First-principles data

Within r²SCAN, HfO$_{5}$Y$_{2}$ (Pnma) is found to have a band gap E$_{g}$ neglecting spin-orbit coupling (r2SCAN) of 4.58 eV.
Rb3Cu2NiBr8 (P21/m) was studied in HSE06, where its calculated spin-resolved band gap (one channel) equals 2.55 eV.
Within r²SCAN, BaGa$_{3}$Rh$_{2}$ (Cmcm) is found to have a CIE 1976 lightness of 78, a CIELAB a* (+ red, − green) of 0.00, a colour coordinate b* of 6 and a chroma C* of 6.
Within r2SCAN+rVV10, C12H14AgN7O3 (C2/c) is found to have an average Bader volume per Ag atom of 20.9 Å^3, an average Bader volume per C atom of 8.4 Å^3, an average Bader volume per O atom of 16.3 Å^3, an average Bader volume per N atom of 11.9 Å^3 and an average Bader volume per H atom of 5.6 Å^3.